DFT results

With r2SCAN, we obtain for rhombohedral MgSe in R3m (+3% uniaxial strain along [1-100], other dimensions held) a lowest zone-center optical phonon frequency (negative if imaginary) of 54.21 cm-1, a direction-averaged optical dielectric constant of 4.238 and a n_avg (long-wavelength limit, mean over directions) of 2.059. As measured, unstrained MgSe (rock salt, Fm-3m) has an electronic permittivity of 5.9 and a refractive index of 2.44 (at 589 nm).